Within optB88-vdW//rev-vdW-DF2, Ru(CO)4* → Ru(CO)3* + CO* on NH-precovered Ru(0001) (7.9 NH/nm²) (supercell area of 1.02 nm²) (remark: the same calculation in rev-vdW-DF2 missed its lab check on clean surfaces' barriers; the layer rearranges into a higher form than its reference, and a lower one may exist; the clean surface's value is doubtful; the top lies below the separated reactants or products) is found to have a transition-state destabilisation relative to the clean surface, both energies referenced to the gas (positive = less stable) of 0.56 eV.